Calculated properties

| crystal | space group | functional | remark | result |
|---|---|---|---|---|
| C$_{14}$H$_{15}$N$_3$OS | P2$_1$, No. 4 | r2SCAN+rVV10 | - | oxygen electric field gradient (V$_{zz}$) -14.6 ×10²¹ V/m²; asymmetry parameter η of the O EFG tensor 0.35; magnitude of e²qQ/h at the O site 9.02 MHz; highest ν$_{NQR}$(O) 2.64 MHz; sulfur electric field gradient (V$_{zz}$) 15.9 ×10²¹ V/m²; asymmetry parameter η of the S EFG tensor 0.44 |
| BaCu4As2 | R-3m | DFT-r2SCAN | elastically unstable | density 7.18 g/cm^3 |